alpha-quartz silicon(IV) oxide [P3_221], Ge_Si, charge -1, spin 1/2, about C1 symmetry, nucleus: O with 2 Si at 1.61 Å, 3.43 Å from the atom with the most spin by r2SCAN on HSE06 geometries (remark: a lower, rearranged state exists) → electric quadrupole interaction constant eQV_zz/h of O-17 -5.26 MHz, Voronoi atomic spin population ρ 0.020 electrons
NaCl-type MgO, epitaxial (001) film at +2% misfit strain, I4/mmm symmetry, a_pc ≤ b_pc, single-domain state at 0 K, strain held fixed by DFT-PBEsol (remark: not checked against measurements; r2SCAN+rVV10 misses the rise in permittivity seen in real (Be,Mg)O films) → secant permittivity along the film normal between ±1 MV/cm 8.54, out-of-plane induced polarization at 1 MV/cm 0.67 μC cm⁻², capacitive energy density at 1 MV/cm (E ⊥ film plane) 0.33 J/cm³
F_O in amorphous In-Ga-Zn-O (In:Ga:Zn = 2:1:1), O site originally coordinated by Ga (1.84 Å), Zn (1.86 Å) and In (2.14 Å), E_F at the CBM, referenced to ½F2 and ½O2 by DFT-HSE06 (remark: a learned potential made the glass; not checked against measurements; one site in one model; in a larger cell the conduction band may take its electrons; includes a lasting rearrangement of the glass) → formation energy in charge state -1 0.66 eV
gaseous V(SH)2, name: bis(sulfanyl)vanadium by binary-encounter-Bethe (BEB) theory on Hartree-Fock orbitals with an ωB97M-V threshold (remark: not checked against measurements; its ionization threshold is unsure; Hartree-Fock's electronic state may differ from DFT's) → ⟨σ_ion v⟩ for Maxwellian electrons at kT_e = 2 eV 6e-16 m³/s, ⟨σ_ion v⟩ for Maxwellian electrons at kT_e = 3 eV 4.2e-15 m³/s, ⟨σ_ion v⟩ for Maxwellian electrons at kT_e = 5 eV 2.3e-14 m³/s, ⟨σ_ion v⟩ for Maxwellian electrons at kT_e = 10 eV 1e-13 m³/s
zinc blende aluminum monophosphide [F-43m], Na_Al, [defect] = 1×10²⁰ cm⁻³, q = -2, ignoring scattering from mobile carriers by PBEsol (partly with r2SCAN force constants) + T-matrix and Boltzmann transport (remark: the same calculation in r2SCAN missed its lab check on dopants that give free carriers) → average mass-only phonon-defect scattering rate at 1 THz 0.00092 ns⁻¹, average mass-only phonon-defect scattering rate at 1.5 THz 0.0053 ns⁻¹, average mass-only phonon-defect scattering rate at 2 THz 0.020 ns⁻¹, average mass-only phonon-defect scattering rate at 3 THz 0.22 ns⁻¹, average mass-only phonon-defect scattering rate at 4 THz 1.2 ns⁻¹, average mass-only phonon-defect scattering rate at 6 THz 1.8 ns⁻¹
cubic InP (indium monophosphide) [F-43m], under [111] uniaxial compressive stress by DFT-r2SCAN → transverse strain ε_⊥ orthogonal to [1-10] and the load under an applied compressive strain of 23.1% 6.9 %, transverse strain ε_⊥ orthogonal to [1-10] and the load under an applied compressive strain of 24% 7.2 %, transverse strain ε_⊥ orthogonal to [1-10] and the load under an applied compressive strain of 26% 8.1 %
SiMe3(OMe) adsorbed on hydroxylated monoclinic ZrO2(-111), with 4.5 bridging OH per nm², coverage 0.75 per nm², intact by HSE06-D3//r2SCAN+rVV10 (remark: not checked against measurements; a bond of the surface opens) → adsorption energy, defined as E(adsorbate/surface) − E(surface) − E(free adsorbate) -1.21 eV
gas-phase reaction CrI2 → CrI + I by CCSD(T)//PBE0-D3(BJ) (remark: the program warned about an electronic state) → bond dissociation enthalpy at 298 K 231.0 kJ mol⁻¹
underdense amorphous InGaZnO4 of density 5.53 g/cm³, O atom (bonded to 1 In and 3 Zn at 1.90 to 2.20 Å), melt-quench model no. 5, without defects by r2SCAN with semicore states (remark: such values missed their lab check; a learned potential made the glass) → NQCC C_Q for ¹⁷O 2.76 MHz
clean Ru(0001) surface, reaction AlMe3 → AlMe2* + Me* (AlMe3 = trimethylaluminium) at a full inhibitor layer of (dimethylamino)trimethylsilane (bound by SiMe3(NMe2) → SiC5H14N* + ½ H2; 1.9 per nm²), less one molecule per cell,, 1.57 nm² of surface per supercell by rev-vdW-DF2//r2SCAN+rVV10 (remark: not checked against measurements; from a constrained structure, not a true saddle) → E_TS − E(separated reactants) -1.89 eV
the reaction Si3H8* → SiH3SiH2SiH2* + H* on Si-terminated C49-TiSi2(021) (axes a < c < b) by RPBE//rev-vdW-DF2 (remark: an adsorbate has partly split; the barrier may be too low, as DFT didn't follow the whole path; the reactant is unbound in this method, so this means little) → E_a from the adsorbed reactant 0.22 eV
*MoOCl4 → *MoOCl3 + *Cl over Mo(111) by r2SCAN+rVV10//rev-vdW-DF2 (remark: the same calculation in rev-vdW-DF2 missed its lab check; it probably has a faster way to split; no saddle, as the path falls straight to the products; a reactant or product has no intact minimum; further bonds break past the saddle) → maximum energy along the proposed reaction path, relative to the gas-phase reactant -7.39 eV
gaseous [InMe2(SMe)]2 by PBE0-D3(BJ) → R(In-C), central atom-ligand 2.152 angstrom, smallest In-S interatomic distance, central atom to ligand 2.595 angstrom, longest indium-sulfur distance from centre to ligand 2.607 angstrom, IAO atomic charge at the In centre 0.79 e, net atomic charge of the central indium atom by Bader partitioning 1.26 e, distance between the two central atoms 3.583 angstrom
Mg in place of one Si atom 1.4 Å below the Si-terminated MnP-type RhSi(011) surface, axes b < a < c by BEEF-vdW on rescaled rev-vdW-DF2 geometries (remark: the same calculation in rev-vdW-DF2 missed its lab check on pure metals) → substitution energy E_sub (Mg on the Si site, elemental solid reference states) 1.55 eV, ΔE_seg (this site minus the equivalent site at 4.2 Å depth) 0.12 eV
Sc,F-codoped monoclinic HfO2 (P21/c) with Sc on 12.5% of cation sites and F on 6.25% of anion sites, no applied stress, one SQS realization with cell contents Hf28Sc4O60F4 by DFT-PBEsol (remark: not checked against measurements) → average ion-clamped dielectric constant ε_∞ 4.80
C [Fd-3m], Nb on C's site by DFT-r2SCAN → d_NN(Nb–C) at q = +1 1.83 angstrom, Nb displacement from the ideal lattice site, charge state +1 0.52 angstrom, d_NN(Nb–C) at q = 0 1.85 angstrom, Nb displacement from the ideal lattice site, charge state 0 0.10 angstrom, d_NN(Nb–C) at q = -1 1.87 angstrom, Nb displacement from the ideal lattice site, charge state -1 0.02 angstrom
process e⁻ + Ga(NCO)2 → Ga(NCO)⁻ + NCO (DEA, gas phase) by ωB97M-V//ωB97X-D3(BJ) (remark: not checked against measurements) → thermochemical reaction threshold ΔE(0 K) 1.65 eV
free-standing (111) slab of polar orthorhombic (Pca21) Hf0.5Zr0.5O2 with 3 cation layers, c as the polar axis, Hf layers alternating with Zr layers, each surface carrying 4 adsorbed H2O per 45 Å² by r2SCAN+rVV10 (remark: not checked against measurements) → interlayer separation Δz between cation planes 1 and 2 (plane 1 at the positive polar surface) 2.980 angstrom, interlayer separation Δz between cation planes 2 and 3 (plane 1 at the positive polar surface) 2.955 angstrom
clean W(100) surface, one impact of a neutral 8 eV He atom, incident along the normal, on a line that passes 0.55 Å from W at the top and 1.49 Å from W 1.5 Å below the top, slab at 0 K by r2SCAN molecular dynamics (remark: not checked against measurements; the error in the total energy is over a tenth of the energy lost; one trajectory, not a mean) → E_kin(reflected He) 7.57 eV, scattered He energy normalized to its incident energy 94.7 %
a-InGaZnO (In:Ga:Zn = 1:2:1), H atom (of a hydroxyl; nearest O at 0.966 and 2.55 Å; its O has Zn at 1.99 Å (which has 4 O), Zn at 2.02 Å (4 O), Zn at 2.14 Å (4 O)) at interstitial H (charge -1; as a hydroxyl; nearest metals Zn at 2.5 Å, Zn at 2.5 Å, Zn at 2.5 Å, Ga at 3.2 Å and Ga at 3.2 Å) by DFT-r2SCAN (remark: such values missed their lab check, which had only other elements; a learned potential made the glass; metals trap two of the electrons, and in HSE06 such forms are almost never as stable as charge +1; includes a lasting rearrangement of the glass) → ²H QCC (C_Q) 0.301 MHz, electric-field-gradient (EFG) asymmetry η 0.02
alpha-GeTe [R3m], Y on Ge's site by DD-RSH-CAM → d_NN(Y–Te) at q = +1 3.05 angstrom, Y displacement from the ideal lattice site, charge state +1 0.33 angstrom
bare Co(0001), ordered monolayer of the thiol C11H24S (R-SH → RS* + ½ H2, R = undecyl), 3.81 molecules per nm², 1 per cell by rev-vdW-DF2 (remark: not checked against measurements; uncertain by about 0.2 μB) → coating-induced spin moment change of the ferromagnetic slab -0.6 μB per molecule
complexation reaction [WO2(C2H4O2)(OH)2(H2O)] + C2H4O2 ⇌ [WO2(C2H4O2)2(OH)2] + H2O in aqueous medium, ligand, in any protonation state: acetate by LC-ωPBE-D3(BJ)/SMD//B3LYP-D4 with no outer waters (remark: not checked against measurements, and ωB97M-V/SMD's mean absolute error on binding constants is 8.1 log units) → common logarithm of the reaction equilibrium constant at 25 °C -1.8
adsorbed CH3 on bare Ir(111), molecularly adsorbed at 0.98 per nm² by RPBE (remark: the same calculation in r2SCAN+rVV10 missed its lab check) → adsorption energy, defined as E(adsorbate/surface) − E(surface) − E(free adsorbate) -1.64 eV